{"formula": "As2Se3", "sg": "C2/m", "case": "sheet, 1 layer", "xc": "PET-OMat-S (machine-learned potential)", "remark": "doubtful: it includes the strain energy of another functional's geometry", "energy of formation [eV/atom]": -0.11}
{"formula": "hexagonal diamond Si", "sg": "P63/mmc", "case": "(0001) surface, 19.1 Å film, hydrogen-capped", "xc": "DFT (PBE)", "ionization energy [eV]": 4.50}
{"formula": "hafnium titanate", "sg": "C2/m", "case": "neutral missing O atom (site 2 of 4), 36-atom cell, from the pure elements", "xc": "DFT (PBEsol)", "defect formation energy [eV]": 6.05}
{"formula": "HgZn3S4", "sg": "P3m1", "xc": "DFT (PBEsol)", "volume [Å³/atom]": 20.7}